Calculated properties

| compound | space group | method | remark | m_e* [mₑ] |
|---|---|---|---|---|
| AlCdSbSe | R3m, no. 160 | WC | - | 0.07 |
| HgPbSSe | P3m1, no. 156 | GLLB-SC | doubtful | 0.29 |
| Ba3Sc4O9 (barium scandium oxide) | R-3m, no. 166 | TM | - | 1.73 |
| TlNbO3 | R3m | TASK | - | 1.29 |
| FeKO6Cl | P312, no. 149 | r²SCAN+rVV10 | doubtful | 4.88 |
| MgGeS2 | R-3m | GLLB-SC | doubtful | 0.34 |
| Mg2LaBiO6 (magnesium lanthanum bismuth oxide) | R-3, no. 148 | r2SCAN | - | 0.60 |
| Ca2ZnO3 | Immm | PBEsol | - | 0.60 |
| ScAl2Ga2N5 (scandium aluminum gallium nitride) | R3m, no. 160 | mBEEF | doubtful | 0.28 |
| Ga4AlP2Sb3 | Cm | rev-vdW-DF2 | doubtful | 0.05 |
| AgHI2 | I4/mcm, no. 140 | r²SCAN+D4 | - | 0.19 |
| GaSiIO6 | P312, no. 149 | r²SCAN+rVV10 | - | 0.51 |
| LuLaNSeF | C2/m, no. 12 | PBEsol | doubtful | 0.51 |
| NaGaSe2 (sodium gallium selenide) | I-42d, no. 122 | r2SCAN | - | 0.24 |
| Mg2HgZn2Se5 (magnesium mercury zinc selenide) | R3m, no. 160 | PBEsol | - | 0.09 |
| Mg2SrP2O8 | P-3, no. 147 | mBJ | - | 0.57 |
| CsScO2 | P63/mmc | TASK | - | 0.45 |
| LaTlSe2 (lanthanum thallium selenide) | R-3m, no. 166 | PBEsol+U | - | 1.02 |
| Hg4Br5ClI2 | Fmm2, no. 42 | HSE06+D3(BJ) | - | 0.25 |
| half-Heusler PtHfGe | - | PBEsol | - | 0.99 |
| MgAs2 (magnesium arsenide) | Pna21, no. 33 | PBEsol | - | 0.47 |
| Cd3BeSeTe3 | R3m, no. 160 | PBEsol | - | 0.09 |
| TiZrNa2RbCsO6 | Amm2, no. 38 | HSE06 | - | 0.84 |
| Mg4HfSnO8 | F-43m | r2SCAN | - | 0.36 |
| Hg2Zn3S4Se | Imm2 | r²SCAN+rVV10 | - | 0.11 |
| CsAlTe2 | Ama2 | EV93 | - | 0.75 |
| ordered Ga0.4Al0.6N | Imm2, no. 44 | r²SCAN+rVV10 | - | 0.26 |
| AuInI4 (gold indium iodide) | I-4, no. 82 | PBEsol+D3 | - | 0.29 |
| Rb2SiSe3 | P-1 | r2SCAN | - | 0.89 |
| Ca3PBr3 | Pm-3m, no. 221 | TASK | - | 0.47 |
| LiLaTe2 (lithium lanthanum telluride) | P3m1, no. 156 | TM | doubtful: the cell isn't fully relaxed | 0.77 |
| RbNaS (rubidium sodium sulfide) | P-6m2, no. 187 | PBEsol | - | 0.27 |